Computed values

Ta at the Cu/α-Al2O3 coincidence phase boundary, (111) plane of Cu against the Al-terminated (0001) plane of α-Al2O3, most stable site, solute coverage 1 atom per 0.72 nm², 13:4 coincidence cell, 13.9° rotation, Al2O3 strained -4.2% and -4.2% | r2SCAN (remark: an idealized interface, with no sites tried inside the Al2O3) | shortest Ta-O distance from the solute: 2.06 Å | shortest Ta-Cu distance from the solute: 2.37 Å | shortest Ta-Al distance from the solute: 2.80 Å | Bader charge of the tantalum solute: 1.72 e | μ_Hirshfeld(Ta solute): 0.23 μB | atomic volume of the Ta solute (Voronoi): 12.3 Å^3